Formula & System & Method & Result \\
\hline
sixth transition state in the aqueous cleavage of the Si-N bond of Si(NH2)2F-NHSiH3 (a cluster model of silicon nitride) by acetic acid & 3 further explicit waters, etchant at 1 mol/L, associative path; at this point: H transfer & B3LYP-D4/C-PCM & silicon–nitrogen separation along the bond to the leaving group 1.962 Å; imaginary frequency magnitude 994 cm-1 \\
fifth intermediate in the aqueous cleavage of the Si-N bond of Si(NH2)3-NHSiH3 (a cluster model of silicon nitride) by water (helped by ethylenediamine) & 3 further explicit waters, etchant at 1 mol/L, associative path; at this point: adduct & B3LYP-D4/C-PCM & silicon–nitrogen separation along the bond to the leaving group 2.002 Å; new-bond length d(Si–O) 1.614 Å; angle of the new bond relative to the bond to the leaving group 90 ° \\
fifth transition state in the aqueous cleavage of the Si-N bond of Si(NH2)2(OH)-NHSiH3 (a cluster model of silicon nitride) by HF2⁻ with NH4⁺ & 3 further explicit waters, etchant at 1 mol/L, its parts already together, associative path; at this point: H transfer & B3LYP-D4/C-PCM & silicon–nitrogen separation along the bond to the leaving group 1.964 Å; imaginary frequency magnitude 840 cm-1 \\
the first intermediate in the aqueous cleavage of the Si-N bond of Si(NH2)2F-N(SiH3)2 (a cluster model of silicon nitride) by H3PO4 & 3 further explicit waters, etchant at 1 mol/L, associative path; at this point: adduct & B3LYP-D4/C-PCM & silicon–nitrogen separation along the bond to the leaving group 1.740 Å; new-bond length d(Si–O) 1.791 Å; angle of the new bond relative to the bond to the leaving group 92 ° \\
the third transition state in the aqueous cleavage of the Si-N bond of Si(NH2)2(OH)-NHSiH3 (a cluster model of silicon nitride) by OH⁻ & 3 further explicit waters, etchant at 1 mol/L, associative path; at this point: Si-N breaks & B3LYP-D4/C-PCM & silicon–nitrogen separation along the bond to the leaving group 2.461 Å; imaginary frequency magnitude 140 cm-1 \\
second intermediate in the aqueous cleavage of the Si-N bond of Si(OH)3-NH2 (a cluster model of silicon nitride) by acid hydrolysis with H3O⁺ & 3 further explicit waters, etchant at 1 mol/L, associative path; at this point: adduct & B3LYP-D4/C-PCM & silicon–nitrogen separation along the bond to the leaving group 1.984 Å \\
intermediate minimum along the reaction coordinate for Si–N scission by H3PO4 in the water-solvated SiCN model cluster Si(CH2SiH3)(OH)2-NHSiH3 & 3 further explicit waters, etchant at 1 mol/L, associative path; at this point: adduct & B3LYP-D4/C-PCM & silicon–nitrogen separation along the bond to the leaving group 2.113 Å \\
second intermediate in the aqueous cleavage of the Si-N bond of Si(NH2)3-N(SiH3)2 (a cluster model of silicon nitride) by H3PO4 with H3O⁺ & 3 further explicit waters, etchant at 1 mol/L, its parts already together, associative path; at this point: adduct & B3LYP-D4/C-PCM & silicon–nitrogen separation along the bond to the leaving group 1.722 Å; new-bond length d(Si–O) 1.643 Å; angle of the new bond relative to the bond to the leaving group 116 ° \\
the fourth intermediate in the aqueous cleavage of the Si-N bond of Si(NH2)2F-NHSiH3 (a cluster model of silicon nitride) by water (helped by NH4⁺) & 3 further explicit waters, etchant at 1 mol/L, associative path; at this point: adduct & B3LYP-D4/C-PCM & silicon–nitrogen separation along the bond to the leaving group 1.720 Å; new-bond length d(Si–O) 1.643 Å; angle of the new bond relative to the bond to the leaving group 124 ° \\
the first intermediate in the aqueous cleavage of the Si-N bond of Si(NH2)2F-NH2 (a cluster model of silicon nitride) by F⁻ & 3 further explicit waters, etchant at 1 mol/L, associative path; at this point: adduct & B3LYP-D4/C-PCM & silicon–nitrogen separation along the bond to the leaving group 1.726 Å; new-bond length d(Si–O) 1.939 Å; angle of the new bond relative to the bond to the leaving group 87 ° \\
gas-phase reaction Si(CH3)3(NHSi(CH3)3) + SiF(OSiH3)3 → SiF(CH3)3 + Si(CH3)3(NHSi(OSiH3)3) & second reactant: a molecular model of a fluoride; surface modeled: silica & ωB97X-D3(BJ) & length of the reacting Si–N bond in the first reactant 1.73 Å; Mayer's bond order for the reacting silicon-nitrogen bond in the first-listed reactant 1.08; first-reactant Hirshfeld net charge on the reacting Si 0.42 e; Si–F bond length (reacting bond, second reactant) 1.58 Å; Mayer bond order (MBO) of the reactive Si–F bond in the second reactant 1.22; Hirshfeld charge q(Si) at the reaction centre of the second reactant 0.63 e \\
fourth transition state in the aqueous cleavage of the Si-N bond of Si(NH2)3-N(SiH3)2 (a cluster model of silicon nitride) by HF & 3 further explicit waters, etchant at 1 mol/L, associative path; at this point: 2 H transfers & B3LYP-D4/C-PCM & silicon–nitrogen separation along the bond to the leaving group 2.072 Å; imaginary frequency magnitude 1000 cm-1 \\
the gas-phase protolysis Si(CH3)3(N(CH3)2) + HCOOH → Si(CH3)3(OCHO) + HN(CH3)2 & - & ωB97X-D3(BJ) & length of the reacting Si–N bond in the first reactant 1.74 Å; Mayer's bond order for the reacting silicon-nitrogen bond in the first-listed reactant 1.07; atomic charge of Si in the first reactant from Hirshfeld population analysis 0.41 e; H–O bond length (reacting bond, second reactant) 0.97 Å; Mayer bond order (MBO) of the reactive H–O bond in the second reactant 0.95 \\
intermediate of the gas-phase ligand exchange Nb((CH3)3CN)(N(CH3)2)3 + SiH2Cl2 → Nb((CH3)3CN)(N(CH3)2)2Cl + SiH2ClN(CH3)2 & singlet, not on the pathway, new bonds present alongside those to be cleaved & ωB97X-D3(BJ) & Si–N separation for the bond created by the reaction 1.97 Å; Mayer bond index of the Si-N bond that the reaction creates 0.63 \\
the intermediate in the aqueous cleavage of the Si-N bond of Si(OH)3-NH2 (a cluster model of silicon nitride) by HF2⁻ with NH4⁺ & 3 further explicit waters, etchant at 1 mol/L, its parts already together, associative path; at this point: adduct & B3LYP-D4/C-PCM & silicon–nitrogen separation along the bond to the leaving group 1.968 Å; new-bond length d(Si–F) 1.708 Å; angle of the new bond relative to the bond to the leaving group 178 ° \\
second intermediate in the aqueous cleavage of the Si-N bond of Si(NH2)3-NHSi(OH)3 (a cluster model of silicon nitride) by acid hydrolysis with H3O⁺ & 3 further explicit waters, etchant at 1 mol/L, associative path; at this point: adduct & B3LYP-D4/C-PCM & silicon–nitrogen separation along the bond to the leaving group 1.754 Å; new-bond length d(Si–O) 1.795 Å; angle of the new bond relative to the bond to the leaving group 90 ° \\